Calculated properties

a single Fe adatom on Au(100)
functional: RPBE
remark: the same calculation in r2SCAN+rVV10 missed its lab check on metal adatoms
adsorption energy from the free atom (negative if bound): -3.065 eV

thermal ALD of Ir on Ir(100) from Ir(EtCp)(chd), then O2, doses: 10 Pa for 2 s then 100 Pa for 10 s, with 5 s purges, chd: 1,3-cyclohexadiene
functional: a mean-field microkinetic model on optB88-vdW//rev-vdW-DF2 (worse than guessing on published processes)
remark: this model missed its lab check; the model has no sink for the precursor's carbon, so any that stays limits growth; no growth of Ir, with solid IrO2 favoured; that may be false, as this functional puts deposition too far uphill
net Ir growth per cycle (100 °C): 0.059 atoms/nm²

SiO2 layer on the (111) surface of silicon, O atom (bonded to 2 Si at 1.62 to 1.67 Å with an angle of 137°; 3.2 Å from the defect's centre; 0.8 Å into the amorphous SiO2 from the interface) at interstitial H (charge -1; 2.4 Å into the amorphous SiO2 from the interface) in a stack
functional: r²SCAN ΔSCF on HSE06 geometries
remark: atoms' shifts narrowly missed their lab check; one small model of the interface; a bond of the stack has broken
core-level O 1s binding-energy shift (relative to the mean line inside the amorphous SiO2 without the defect): -1.46 eV

a-InGaZnO (In:Ga:Zn = 1:2:1), Ga atom (bonded to 4 O; 2.85 Å from the defect) at an O vacancy (charge +2; the missing O was bonded to 1 In, 1 Ga and 1 Zn; nearest metals Zn at 2.5 Å, In at 2.8 Å, Ga at 2.9 Å, Ga at 3.2 Å and Zn at 3.3 Å)
functional: HSE06 on r²SCAN geometries
remark: such values missed their lab check; a learned potential made the glass
quadrupole coupling C_Q of ⁷¹Ga: 23.0 MHz

HfZrO4 [Pc], N on O's site next to Sr on Hf's site, an ordered alloy, in its lowest form at each charge
functional: r²SCAN
remark: the supercell may bias an open shell's anisotropy; not checked against measurements
lowest principal value of the elastic dipole (positive if it expands the crystal) (charge 0): 17.6 eV
middle principal value of the elastic dipole (positive if it expands the crystal) (charge 0): 21.5 eV
highest principal value of the elastic dipole (positive if it expands the crystal) (charge 0): 27.5 eV

interstitial oxygen in amorphous gallium zinc oxide (Ga:Zn = 1:1), at a site where it rests at charge 0 as a peroxide ion, with O bonded to Zn at 1.96 Å, Zn at 2.07 Å, and O bonded to Zn at 2.03 Å, Zn at 2.16 Å, Zn at 2.19 Å, Zn at 2.42 Å
functional: HSE
remark: a learned potential made the glass; not checked against measurements, and a related check on crystals missed; a single hole may be bound too weakly; one site in one model; may include the glass's own relaxation; a lower form of another sort isn't counted
transition level below conduction band (0/-1): 1.07 eV
transition level below conduction band (-1/-2): 2.12 eV
transition level above valence band (0/-1): 1.70 eV
transition level above valence band (-1/-2): 0.65 eV

Cl-modified Al(110) (4.4 Cl nm⁻² added to the bare surface), recoil ejection of AlCl from the surface, kick along the outward normal to the group fragment of 1 Al and 1 Cl as a whole with ligands that it shared with its neighbours, which has 7 Al-Al, 1 Al-Cl and 1 Cl-Al bonds to the surface and whose Al lies 2.12 Å below the highest atom, 0.90 nm² cell at 0 K
functional: PBEsol on r²SCAN geometries
remark: the same calculation in r2SCAN missed its lab check on differences between elements' cohesive energies
frozen-atom removal energy (to take neutral fragment of 1 Al and 1 Cl far away with every atom frozen): 3.03 eV

a-InGaZnO (In:Ga:Zn = 4:1:1), O atom (bonded to 2 In and 1 Ga; 2.47 Å from the defect) at interstitial H (charge +1; as a hydroxyl; nearest metals In at 2.6 Å, In at 2.7 Å, In at 2.7 Å, In at 3.0 Å and In at 3.1 Å)
functional: r²SCAN
remark: not checked against measurements; a learned potential made the glass; without the cell's charged background, about 0.2 eV higher per unit of positive charge; with the core hole its sign may differ
initial-state O 1s binding-energy shift (relative to its element's mean in the defect-free film): 0.06 eV
initial-state O 1s binding-energy shift (relative to the same atom without the defect): 0.09 eV

monoclinic gallium sesquioxide, Mg–In complex (Mg_Ga–In_Ga), charge +1, spin 1, on the Ga site with 6 O at a mean 2.00 Å and the Ga site with 6 O at a mean 2.00 Å, about C1 symmetry, nucleus: O with 2 Ga at 1.91 to 2.10 Å and 1 Mg at 2.12 Å, 3.17 Å from the atom with the most spin
functional: HSE
net p spin on the atom (in its PAW sphere): 0.695 electrons

reaction Ru(EtCp)(dmpd)* → Ru(EtCp)* + dmpd* on Ru(0001) precovered with 7.5 NH per nm², 1.59 nm² cell, dmpd: 2,4-dimethylpentadienyl
functional: rev-vdW-DF2
remark: this method missed its lab check on clean surfaces' barriers; the layer has a lower arrangement that the search missed; DFT didn't follow the whole path; it binds differently on the clean surface; the clean surface's value is doubtful
energy of the transition state less that on the clean surface, both relative to the gas: 1.74 eV

one F atom on free-standing pristine graphene
functional: rev-vdW-DF2 on r²SCAN+rVV10 geometries
remark: barely checked against measurements
binding energy (at its deepest site, against the free atom, positive if bound): 1.89 eV
energy relative to ½ F2 (at its deepest site): -0.71 eV

wurtzite GaN [P63mc], Mo on Ga's site, charge +1, spin 1, about C3v symmetry, nucleus: N with 4 Ga at 1.93 to 1.96 Å, 4.49 Å from the atom with the most spin, mean of 6 alike
functional: HSE
isotropic ¹⁴N hyperfine coupling a: 0.47 MHz
axial ¹⁴N hyperfine coupling b (A∥ = a + 2b): 0.10 MHz
quadrupole coupling eQVzz/h of ¹⁴N: -0.08 MHz
net spin on the atom (in its Voronoi cell): 0.003 electrons
net p spin on the atom (in its PAW sphere): 0.001 electrons

reaction Ti(CH3CH(CH3)O)4* → Ti(CH3CH(CH3)O)3(CH3C(CH3)O)* + H* on Si-terminated C54-TiSi2(111) precovered with 8.8 Si per nm², in-plane cell area 1.82 nm²
functional: harmonic transition-state theory on optB88-vdW//rev-vdW-DF2
remark: the same calculation in rev-vdW-DF2 missed its lab check on clean surfaces' barriers; the barrier may be too high, as the path starts above the reactants' lowest state; the search may have missed a lower arrangement of the layer; may be too fast, as any rise to the separated fragments isn't counted
log10 of the forward rate constant in s⁻¹ (200 °C): -3.9
log10 of the forward rate constant in s⁻¹ (300 °C): -0.9
log10 of the forward rate constant in s⁻¹ (400 °C): 1.2
log10 of the reaction probability per collision from the gas (300 °C): -4.4

In2O3 in the amorphous phase, O atom (bonded to 4 In at 2.10 to 2.30 Å) (the lower in coupling of 2 such), sample 5, generated by quenching, no defect introduced
functional: r²SCAN
remark: such values missed their lab check; a learned potential made the glass; the sign means little, as η is near 1
quadrupole coupling C_Q of ¹⁷O: -2.03 MHz
field-gradient asymmetry η: 0.93

4H-carborundum [P63mc], Al atom occupying a C lattice site (Al_C), hexagonal C site, spin moment 1 μB in charge state 0 and 0 μB in charge state -1, metastable in charge state -1
functional: HISS + one-dimensional multiphonon theory with HSE06 coupling
remark: the same atoms are lower as another defect; from an extrapolated curve; other routes probably dominate; such values missed their lab check badly, and real capture can be far faster
direct multiphonon capture cross-section at 300 K (hole capture at charge -1): 2.8e-23 cm²

monoclinic HfO2 [P21/c], interstitial Fe, in its lowest form at each charge
functional: HSE
remark: the supercell may bias an open shell's anisotropy; not checked against measurements
change in formation energy at a hydrostatic volume change of -1.5% (charge +3, Fermi level at the valence band top): 126 meV
change in formation energy at a hydrostatic volume change of +1.5% (charge +3, Fermi level at the valence band top): -174 meV
change in formation energy at -2% biaxial strain in the (001) plane (charge +3, Fermi level at the valence band top): 166 meV
change in formation energy at +2% biaxial strain in the (001) plane (charge +3, Fermi level at the valence band top): -314 meV
change in formation energy at -1% strain under uniaxial stress along [100] (charge +3, Fermi level at the valence band top): -9 meV
change in formation energy at +1% strain under uniaxial stress along [100] (charge +3, Fermi level at the valence band top): -6 meV

vanadium aluminium carbide [P63/mmc], Mn interstitial (Mn_i)
functional: PBEsol on r²SCAN geometries
magnetic moment of Mn: 0.68 μB

Al(acac)I adsorbed on Al-terminated NiAl(100), acac: acetylacetonate
functional: r²SCAN+rVV10//rev-vdW-DF2
remark: the same calculation in rev-vdW-DF2 missed its lab check
formation energy (against Al(s), CH4(g), H2O(g), HI(g) and H2(g)): -0.29 eV

non-crystalline In-Ga oxide of metal composition In:Ga = 3:1, O atom (bonded to 1 In and 2 Ga at 1.90 to 2.08 Å), sample 7, generated by quenching, no defect introduced
functional: r²SCAN
remark: such values missed their lab check; a learned potential made the glass
quadrupole coupling C_Q of ¹⁷O: 5.06 MHz
field-gradient asymmetry η: 0.27

amorphous Si2N2O with 1.7 NH2, 3.4 OH and 3.4 NH per nm², etch step (*O)Si(OH)3 + H2O(g) + H2O(g) → *OH + H2O(g) + Si(OH)4(g) (H2O breaking the last Si-O back bond, with a second H2O as the proton's relay; once the site has reacted with 2 H2O), at the Si that starts bonded to O at 1.62, O at 1.63, O at 1.63 and O at 1.68 Å, whose 1.68 Å bond breaks, 1.18 nm² cell
functional: rev-vdW-DF2//r²SCAN+rVV10
remark: not checked against measurements; one patch of a glass that a learned potential made; one site of one small amorphous model; the surface is metastable, as it has a lower form
co-adsorption energy of both molecules before reaction (negative if bound): -1.42 eV

gaseous SeMe(NEt2), name: (diethylamido)(methyl)selenium
functional: binary-encounter-Bethe (BEB) theory on G0W0 levels//ωB97X-D3(BJ)
remark: not checked against measurements
electron energy at the peak of the ionization cross section: 69 eV

quartz (silicon(IV) oxide) [P3221], S–Mg complex (S_O–Mg_Si), charge -1, spin 1/2, about C1 symmetry, nucleus: O with 2 Si at 1.61 Å, 3.08 Å from the atom with the most spin
functional: PBEsol on HSE06 geometries
isotropic ¹⁷O hyperfine coupling a: -1.92 MHz
axial ¹⁷O hyperfine coupling b (A∥ = a + 2b): -2.02 MHz
quadrupole coupling eQVzz/h of ¹⁷O: -4.81 MHz
net spin on the atom (in its Voronoi cell): 0.013 electrons

carbon [Fd-3m], C–Al complex (C_i–Al_C), charge -2, spin 1/2, about Cs symmetry, nucleus: C with 3 C at 1.40 to 1.43 Å and 1 Al at 1.80 Å, 1.4 Å from the atom with the most spin
functional: r²SCAN on HSE06 geometries
remark: in a test radical the isotropic part was over 25% off the all-electron value
isotropic ¹³C hyperfine coupling a: -27.8 MHz
axial ¹³C hyperfine coupling b (A∥ = a + 2b): -1.33 MHz

free-standing (100) slab of polar orthorhombic (Pca21) ZrO2 with 6 cation layers, polar axis along c, 1 O replaced by NH on each surface per 26 Å² cell
functional: LDA on r²SCAN+rVV10 geometries
remark: not checked against measurements; the bare film is only metastable
energy change from the bare film (per O replaced by NH, taking up NH3 and giving off H2O, negative if favorable): 1.012 eV

second transition state in the aqueous cleavage of the Si-Si bond of Si(OH)3-SiH2CH3 (a cluster model of carbon-doped silicon) by F⁻, 3 further explicit waters, etchant at 1 mol/L, associative path; at this point: Si-Si breaks
functional: ωB97M-V/SMD//B3LYP-D4
Si-Si Wiberg bond order (bond to the leaving group): 0.24
intrinsic atomic orbital charge on the central Si: 1.90 e
intrinsic atomic orbital charge on the leaving Si: 0.01 e

ZrS2-supported SnSSe layer (Se-Sn-S upward) in AbC CaB registry, bottom-up stacking notation, uppercase anions, strained into a commensurate 1×1 cell
functional: HSE06-D3(BJ) on r²SCAN+rVV10 geometries
remark: not checked against measurements
electrostatic potential step (vacuum above minus below): -243.5 mV

amorphous InGaZnO4 of low density (4.75 g/cm³), O atom (bonded to 1 In, 1 Ga and 2 Zn; 3.07 Å from the defect) at an O vacancy holding one H (charge -1; as H on metal; the missing O was bonded to 3 In; nearest metals In at 1.7 Å, In at 1.7 Å, In at 2.2 Å, Zn at 3.1 Å and Zn at 3.3 Å)
functional: r²SCAN
remark: not checked against measurements; a learned potential made the glass; it may ionize in a larger cell; metals trap two of the electrons, and in HSE06 such forms are almost never as stable as charge +1; without the cell's charged background, about 0.2 eV higher per unit of positive charge; with the core hole its sign may differ
initial-state O 1s binding-energy shift (relative to its element's mean in the defect-free film): 0.18 eV
initial-state O 1s binding-energy shift (relative to the same atom without the defect): -0.27 eV

initially bare ZrN(100), after adsorbing 2.4 S per nm², reaction 1/2 S2(g) → S(surface), 0.84 nm² cell
functional: rev-vdW-DF2//r²SCAN+rVV10
remark: not checked against measurements
mean reaction energy (from zero up to this coverage): -2.18 eV
mean reaction energy (from 1.2 per nm² up to this coverage): -2.07 eV

niobium disilicide [P6222], Li atom occupying a Si lattice site (Li_Si)
functional: r²SCAN
Bader charge of Li: 0.82 e
magnetic moment of Li: 0 μB
relaxation volume: 2.3 Å³
shortest Li-Si distance: 2.53 Å
shortest Li-Nb distance: 2.68 Å

encounter complex for gas-phase conversion of RhCl3 and BBr3 into RhBrCl2 and BBr2Cl by ligand exchange, spin multiplicity 1
functional: PBE0-D3(BJ)//ωB97X-D3(BJ)
remark: not checked against measurements; a ground state's spin is unsure
enthalpy at 298 K relative to the separated reactants: -67.4 kJ/mol

a parallel bilayer of GaS in AbbA BccB stacking, at -4% biaxial strain, sites lettered from the bottom, anions in capitals
functional: HSE06 on r²SCAN+rVV10 geometries
remark: not checked against measurements
valence band maximum relative to the vacuum above (at 0.26 of the way from Γ to K): -6.815 eV
share of the valence band maximum on layer 1 from the bottom: 49 %
share of the valence band maximum on layer 2 from the bottom: 51 %
conduction band minimum relative to the vacuum above (at K): -3.659 eV
share of the conduction band minimum on layer 1 from the bottom: 99 %
share of the conduction band minimum on layer 2 from the bottom: 1 %

gaseous MnBr3, name: manganese tribromide
functional: binary-encounter-Bethe (BEB) theory on Hartree-Fock orbitals with an ωB97M-V threshold
remark: not checked against measurements; its ionization threshold is unsure
total electron-impact ionization cross section at 12 eV: 0.327 Å²
total electron-impact ionization cross section at 15 eV: 2.56 Å²